[SevenNet-l3i5+D3(BJ) (machine-learned potential)] Y4N2BrCl5 in Cm: bulk modulus = 34 GPa
[HISS+SOC] (110)-oriented HfPtNiIn surface in F-43m, thickness t = 6.8 Å: calculated band gap = 0.00 eV
[r2SCAN+SOC] Pt2NiAgCu8 in P2/m, neutral Cu-site vacancy (site 5 of 5), 24-atom supercell: density of states within about 0.4 eV of the Fermi level = 0.575 states/eV per atom
[r²SCAN] Ti5CuAl4 in P4/mmm: formation energy = -0.38 eV/atom
[GGA-PBEsol] Hf3Fe2In in P4/mmm, neutral Hf-on-Fe antisite defect, 24-atom supercell: mean outward shift of the defect site's first shell of neighbours = 0.112 Å, largest shift of a host atom = 0.160 Å
[rVV10] Sr3Bi2S4Te2 in R-3m, Cs dopant on a Sr site (site 2 of 2), on 1 of 9 sublattice sites (remark: doubtful: it relaxed to a cell whose proportions differ from the given one's by over 8%): net spin moment of the cell = 0.556 μB, largest spin moment on one atom = 0.166 μB
[DFT-LDA] ScFeAl5 in P4/mmm, neutral Al-site vacancy (11-fold site), 28-atom cell, chemical potentials of the pure elements (remark: doubtful: it includes the strain energy of another functional's geometry): formation energy = 2.71 eV
[HSEsol+SOC] (100)-oriented Y2ZrP3 surface in I4/mmm, thickness t = 3.9 Å: work function = 3.28 eV
[r²SCAN] Ti2Ru3IrAl2 in P4/mmm, neutral Ru-on-Ti antisite, 32-atom cell: density of states within about 0.4 eV of the Fermi level = 0.355 states/eV per atom
[GGA-PBEsol] Sc4Hf5ZrCo4 in P1: volume = 18.6 Å³/atom
[LC-ωPBE] NaH3O2 in Pbca, neutral Na vacancy, 48-atom cell (remark: doubtful: differences from other cells or methods may come from unequal k-meshes, smearings or other settings): largest spin moment on one atom = 0.393 μB
[HSE] (100)-oriented Cs2GeCl5Br surface in I4mm, thickness t = 7.3 Å: electron affinity = 4.03 eV
[r2SCAN+D3(BJ)] Mo3VS5Se3 in Pm, neutral Mo vacancy (site 1 of 3), 24-atom cell, from the pure elements: formation energy = 5.70 eV
[PET-OMat-S (machine-learned potential)] Mo4CoGaSe7S in R3m: formation energy = -0.43 eV/atom
[SevenNet-0 (machine-learned potential)] (110)-oriented Zn2SnO4 surface in Cmmm, thickness t = 9.6 Å: surface energy = 0.35 J/m2
[GGA-PBEsol] La5Ag4Cu in P4/mmm: bulk modulus = 58 GPa
[HSE] akimotoite (MgSiO3), Co dopant on a Mg site, on 1 of 8 sublattice sites: calculated widest gap near the Fermi level = 4.989 eV, calculated gap between filled and empty levels = 4.989 eV, net spin moment of the cell = 3 μB, largest spin moment on one atom = 2.652 μB [lab value: undoped MgSiO3 (enstatite, Pbca): band gap = 8.8 eV (300 K, normal-incidence specular reflectance)]
[AM05] (100)-oriented RhAg2F8 surface in C2/m, thickness t = 4.8 Å: density of states within about 0.2 eV of the Fermi level = 0.775 states/eV per atom, spin polarisation near the Fermi level = -56.72 %, largest spin moment on one atom = 1.050 μB
[GGA-PBEsol] Rh2In9 in P2_1/c: bulk modulus = 78 GPa
[DFT-LDA] Nb3Ag in Fm-3m: density of states within about 0.4 eV of the Fermi level = 0.968 states/eV per atom, shear modulus (Hill average) = 39.36 GPa, Young's modulus (Hill average) = 110.5 GPa, energy of mixing from Nb and Ag in the Im-3m structure = 253.7 meV/atom, Poisson's ratio (Hill average) = 0.404, longitudinal speed of sound in a polycrystal = 5.103 km/s
[OFR2] NbIr4Al5 in P4/mmm, Ge dopant on an Al site (site 3 of 3), on 1 of 20 sublattice sites (remark: doubtful: it includes the strain energy of another functional's geometry): substitution energy = 2.50 eV
[WC] Pd2Ni3GeSi3 in Amm2: formation energy = -0.43 eV/atom
[r2SCAN+rVV10] (100)-oriented NiAg2Cu4 surface in I4mm, thickness t = 6.9 Å (remark: doubtful: the cells may differ in a second way, such as a distortion that only some of them made, so their differences needn't come from the stated change): work function = 4.32 eV
[GGA-PBEsol] Mo2Ga2C in P6_3/mmc, Ge dopant on a Ga site, on 1 of 16 sublattice sites: density of states within about 0.4 eV of the Fermi level = 0.412 states/eV per atom